Calculated properties

At the r²SCAN level, SrFe₂Al₉ [P6/mmm] shows a resistivity times mean free path along worst axis of 36.3 ×10⁻¹⁶ Ω m².
At the r2SCAN+rVV10 level, KTl₂SrBr₅ [Cmc2₁] shows an electrons per atom (filled shells, K 3p) of 6.0, a band centre from the valence band top (filled shells, K 3p) of -12.37 eV, an electrons per atom (filled shells, Tl 6s) of 2.0, a band centre from the valence band top (filled shells, Tl 6s) of -3.55 eV, an electrons per atom (filled shells, Tl 6p) of 0.8 and an electrons per atom (filled shells, Br 4p) of 5.6.
According to r²SCAN, CaLaAuIn [F-43m] has a bulk modulus of 54 GPa.
According to r²SCAN, GdMnGe [Pnma] has a mean interband ε2 from 800 to 2500 nm of 26.
At the r²SCAN level, LaSeS [P4/nmm] shows a reflectance (450 nm) of 16 %, a reflectance (550 nm) of 22 %, a reflectance (633 nm) of 60 % and a reflectance (650 nm) of 63 %.
According to r²SCAN, Li₂TeS₃ [P2₁/c] has a bulk modulus of 26 GPa.
According to r²SCAN, LaAg₂Zn₃ [P6/mmm] has a reflectance (450 nm) of 57 %, a reflectance (550 nm) of 65 %, a reflectance (633 nm) of 60 % and a reflectance (650 nm) of 60 %.
At the r²SCAN level, BaPtV₂O₈ [P-3] shows a mean Bader basin volume (Ba) of 24.1 Å³, a mean Bader basin volume (Pt) of 12.0 Å³, a mean Bader basin volume (V) of 7.7 Å³ and a mean Bader basin volume (O) of 15.2 Å³.
At the HSE level, RbPbCuS₂ [P2/c] shows a theoretical band gap of 1.68 eV.
At the r2SCAN+rVV10 level, Y₈Sb₃AsTe₄ [R-3m] shows a mean Bader charge (Y) of 1.70 e, a mean Bader charge (Sb) of -1.88 e, a mean Bader charge (As) of -2.03 e and a mean Bader charge (Te) of -1.49 e.
According to r²SCAN, V₃FeRu₂ [P4/mmm] has a resistivity times mean free path along worst axis of 14.6 ×10⁻¹⁶ Ω m² and a spin polarisation of current of -15 %.
According to r²SCAN, Y₂Ag₃AuAl₄ [P-4m2] has a states at Fermi level with spin-orbit coupling of 0.45 per eV per atom.
At the r²SCAN level, Mn₆CN₂ [P-31m] shows a theoretical band gap of 0.00 eV.
At the r2SCAN+rVV10 level, Sr2MnGaSe5 [Cmc21] shows a mean Bader charge (Sr) of 1.51 e, a mean Bader charge (Mn) of 1.21 e, a mean Bader charge (Ga) of 1.06 e and a mean Bader charge (Se) of -1.06 e.
According to r2SCAN+U, MnInPuCl6 [P-31c] has an energy above hull of 34 meV/atom and a density of 3.70 g/cm³.
At the r²SCAN level, Ni3FeTe4 [P-43m] shows an electrons per atom (filled shells, Te 5p) of 4.4 and a band centre from the Fermi level (filled shells, Te 5p) of -3.57 eV.
According to HSE, RbCoIrCl₆ [C2] has a theoretical band gap of 3.51 eV.
At the r²SCAN level, La₂Ag₄InSn₃ [P-4m2] shows a colour CIELAB (L*) of 77, a colour CIELAB (a*) of 0.00, a colour CIELAB (b*) of 2 and a colour CIELAB (C*) of 2.
At the r²SCAN level, CaMg₂Sn₂ [P4/nmm] shows a mean interband ε2 from 800 to 2500 nm of 7.4.
At the r²SCAN level, LaAg₃ [Pmmn] shows a reflectance (450 nm) of 48 %, a reflectance (550 nm) of 58 %, a reflectance (633 nm) of 63 % and a reflectance (650 nm) of 65 %.
At the r2SCAN+rVV10 level, K₃NpSb₂Te₆ [C2/m] shows a mean electron mass of 0.66 electron masses.
At the r2SCAN shifted to the HSE06 gap level, Ga₃O₃N [R-3m] shows a refractive index at long wavelengths of 2.01, an electronic permittivity of 4.05, a refractive index at 589 nm of 2.05, a birefringence at long wavelengths of 0.033, a birefringence at 589 nm of 0.036 and a Abbe number of 37.
At the r²SCAN level, LiY₂Ti₂O₅S₂ [Immm] shows a log moment slope with log volume of 2.35 and a hydrostatic bulk modulus of 136 GPa.
According to r2SCAN+rVV10, PaTeI₂ [Cm] has a nearest neighbours (Pa–Te) of 3.05 Å and a nearest neighbours (Pa–I) of 3.11 Å.
According to r2SCAN+U, cobalt antimonate [P4₂/mnm] has a distance to the next valence band of its spin of 0.00 eV.
At the r²SCAN level, Ti3NbIn2 [P-3m1] shows an interband ε2 (3 eV) of 13 and an interband ε2 (5 eV) of 9.5.
According to r²SCAN, TlGeSbO₆ [P-31c] has a quadrupole coupling size (O) of 7.04 MHz and a highest NQR line (O) of 2.11 MHz.
At the r²SCAN level, AgGa₆Al₁₂ [R-3] shows a states at the Fermi level per eV per atom of its element (Ag 4d) of 0.088, a states at the Fermi level per eV per atom of its element (Ga 4s) of 0.097, a states at the Fermi level per eV per atom of its element (Ga 4p) of 0.29 and a states at the Fermi level per eV per atom of its element (Al 3p) of 0.23.
At the r2SCAN+rVV10 level, C₉H₈CuN₄O₃ [P-1] shows a volume of 10.4 Å³ per atom.
At the r²SCAN level, HfRh4In3 [I4/mmm] shows a plasma frequency of 4.17 eV, a rms Fermi velocity of 5.51 ×10⁵ m/s, a resistivity times mean free path of 16.3 ×10⁻¹⁶ Ω m², a lowest plasma frequency of 3.38 eV, a highest plasma frequency of 5.42 eV and a resistivity times mean free path along best axis of 8.94 ×10⁻¹⁶ Ω m².
At the r²SCAN level, Sc₅Zn₄Al [P4/mmm] shows an absorption of a small sphere in water (400 to 700 nm) of 17 μm²/μm³ and an absorption of a small sphere in water (700 to 1350 nm) of 4.8 μm²/μm³.
According to r2SCAN+rVV10, Sr₄Bi₁₁ [P-1] has a volume of 33.5 Å³ per atom.